Simulation summary

MgCd₃HgTe₅(010) [Cm], thickness t = 9.2 Å | WC (remark: doubtful: it includes the strain energy of another functional's geometry) | surface formation energy 0.3 J/m^2
Ag₂Pd₃Sn(010) [C2/m], thickness t = 6.2 Å | DFT-PBEsol | surface formation energy 1.3 J/m^2
Pd₃NiSb₈(0001) [R-3], thickness t = 11.1 Å | OFR2 (remark: doubtful: it includes the strain energy of another functional's geometry) | surface formation energy 1.0 J/m^2
TaMoN(110) [P4/nmm], thickness t = 8.7 Å | DFT-PBEsol | surface formation energy 2.6 J/m^2
Fe₂PdNi(100) [I4/mmm], thickness t = 7.2 Å | HSEsol (remark: doubtful: it includes the strain energy of another functional's geometry) | surface formation energy 2.1 J/m^2
InGa2AlSe6 [C2/c], (001) surface, 9.8 Å film | DFT-PBEsol | surface formation energy 0.3 J/m^2
TaNb2W2Mo [Cmmm], (010) surface, 11.4 Å film | r2SCAN+SOC (remark: doubtful: it includes the strain energy of another functional's geometry) | surface formation energy 2.8 J/m^2
TaFeB(10-10) [P-62m], thickness t = 5.1 Å | PBEsol+SOC | surface formation energy 4.0 J/m^2
fergusonite DyNbO₄(010), thickness t = 10.9 Å | MACE-MPA-0+D3(BJ) (machine-learned potential) | surface formation energy 1.4 J/m^2
Pd4Cu5 [I4/mmm], (110) surface, 11.3 Å film | DFT (LDA) (remark: doubtful: it includes the strain energy of another functional's geometry) | surface formation energy 2.0 J/m^2
AlGeO₃(10-10) [P-31m], thickness t = 12.6 Å | MS-PBEl (remark: doubtful: it includes the strain energy of another functional's geometry) | surface formation energy 1.3 J/m^2
AlB2-type ScZn₂(11-20), thickness t = 4.3 Å | DFT (LDA) (remark: doubtful: it includes the strain energy of another functional's geometry) | surface formation energy 1.6 J/m^2
Cs₄RuO₄(010) [C2/m], thickness t = 6.6 Å | DFT-r2SCAN | surface formation energy 0.4 J/m^2
LuAu₃(100) [Pmmn], thickness t = 9.8 Å | WC (remark: doubtful: it includes the strain energy of another functional's geometry) | surface formation energy 1.4 J/m^2
WFePt2 [I4/mmm], (100) surface, 7.5 Å film | vdW-DF-C09 (remark: doubtful: it includes the strain energy of another functional's geometry) | surface formation energy 3.2 J/m^2
Pd3S2 [R32], (0001) surface, 10.3 Å film | DFT-r2SCAN | surface formation energy 0.8 J/m^2
TbNi2P2 [I4/mmm], (100) surface, 7.7 Å film | DFT-HSE06 (remark: doubtful: it includes the strain energy of another functional's geometry) | surface formation energy 1.7 J/m^2
Sc₃GaO(10-10) [P6₃/mmc], thickness t = 15.8 Å | DFT-PBEsol | surface formation energy 1.4 J/m^2
LaPt3Al2 [Cmcm], (110) surface, 19.0 Å film | r2SCAN+SOC (remark: doubtful: it includes the strain energy of another functional's geometry) | surface formation energy 1.6 J/m^2
Zr₃Ta₂C₅(100) [C2/m], thickness t = 14.0 Å | TM (remark: doubtful: it includes the strain energy of another functional's geometry) | surface formation energy 4.4 J/m^2
MgRuO₄(001) [P2/c], thickness t = 10.1 Å | DFT-HSE06 (remark: doubtful: it includes the strain energy of another functional's geometry) | surface formation energy 0.6 J/m^2
CaMg4Au2 [P42/mnm], (001) surface, 11.1 Å film | DFT-HSE06 (remark: doubtful: it includes the strain energy of another functional's geometry) | surface formation energy 0.9 J/m^2
LaIrSbO₆(11-20) [P312], thickness t = 7.9 Å | DFT-PBEsol | surface formation energy 1.3 J/m^2
LaO(110) [I-43m], thickness t = 10.5 Å | DFT-PBEsol | surface formation energy 0.7 J/m^2
Ir₄CuAl₅(101) [P4/mmm], thickness t = 8.8 Å | DFT-PBEsol | surface formation energy 2.9 J/m^2
ZnInNO(100) [Pca2₁], thickness t = 5.9 Å | DFT-PBEsol | surface formation energy 1.0 J/m^2
CoNiCu₂(11-20) [R-3m], thickness t = 6.2 Å | optB88-vdW (remark: doubtful: it includes the strain energy of another functional's geometry) | surface formation energy 2.4 J/m^2
CdTe [Pbca], (010) surface, 13.8 Å film | DFT-r2SCAN | surface formation energy 0.2 J/m^2
Ti₅Cr(100) [Cmmm], thickness t = 4.5 Å | DFT-PBEsol | surface formation energy 2.0 J/m^2
Sc₄AgCu(110) [P4/mmm], thickness t = 9.1 Å | vdW-DF-cx (remark: doubtful: it includes the strain energy of another functional's geometry) | surface formation energy 1.4 J/m^2
ScMn₄P₂(001) [P4₂/mnm], thickness t = 9.1 Å | DFT (LDA) (remark: doubtful: it includes the strain energy of another functional's geometry) | surface formation energy 3.3 J/m^2
Zr4IrGa [I422], (100) surface, 9.9 Å film | optB88-vdW (remark: doubtful: it includes the strain energy of another functional's geometry) | surface formation energy 2.1 J/m^2